Calculated properties

a-Ga-Zn-O (cation ratio Ga:Zn = 1:5), Zn atom (bonded to 4 O; 3.31 Å from the defect) at interstitial H (charge -1; as a hydroxyl; nearest metals Zn at 2.4 Å, Zn at 2.4 Å, Zn at 2.5 Å, Ga at 2.6 Å and Zn at 2.8 Å); DFT-r2SCAN (remark: not checked against measurements; a learned potential made the glass; metals trap two of the electrons, and in HSE06 such forms are almost never as stable as charge +1; without the cell's charged background, about 0.2 eV higher per unit of positive charge; with the core hole its sign may differ); Zn 1s binding energy shift in the initial-state approximation, relative to the Zn mean in the pristine film: 0.01 eV; change in the atom's initial-state Zn 1s binding energy on introducing the defect: 0.00 eV
a-Ga-Zn-O (cation ratio Ga:Zn = 1:1), Zn atom (bonded to 4 O; 3.60 Å from the defect) at interstitial H (charge +1; as a hydroxyl; nearest metals Ga at 2.4 Å, Zn at 2.6 Å, Ga at 2.7 Å, Zn at 2.9 Å and Ga at 3.1 Å); DFT-r2SCAN (remark: not checked against measurements; a learned potential made the glass; without the cell's charged background, about 0.2 eV higher per unit of positive charge; with the core hole its sign may differ); Zn 1s binding energy shift in the initial-state approximation, relative to the Zn mean in the pristine film: 0.06 eV; change in the atom's initial-state Zn 1s binding energy on introducing the defect: -0.11 eV
amorphous Ga-Zn oxide (Ga:Zn = 1:2), Zn atom (bonded to 4 O; 3.53 Å from the defect) at an O vacancy (charge +2; the missing O was bonded to 1 Ga and 3 Zn; nearest metals Ga at 2.1 Å, Zn at 2.4 Å, Zn at 2.4 Å, Zn at 2.6 Å and Zn at 3.3 Å); DFT-r2SCAN (remark: not checked against measurements; a learned potential made the glass; includes a lasting rearrangement of the glass; without the cell's charged background, about 0.2 eV higher per unit of positive charge; with the core hole its sign may differ); Zn 1s binding energy shift in the initial-state approximation, relative to the Zn mean in the pristine film: 0.18 eV; change in the atom's initial-state Zn 1s binding energy on introducing the defect: -0.08 eV
a-In-Zn-O (cation ratio In:Zn = 1:2), Zn atom (bonded to 4 O; 3.81 Å from the defect) at an O vacancy (charge 0; the missing O was bonded to 1 In and 3 Zn; nearest metals Zn at 1.6 Å, In at 1.6 Å, Zn at 2.2 Å, Zn at 2.8 Å and In at 3.3 Å); DFT-r2SCAN (remark: not checked against measurements; a learned potential made the glass; it may ionize in a larger cell; with the core hole its sign may differ); Zn 1s binding energy shift in the initial-state approximation, relative to the Zn mean in the pristine film: -0.24 eV; change in the atom's initial-state Zn 1s binding energy on introducing the defect: 0.03 eV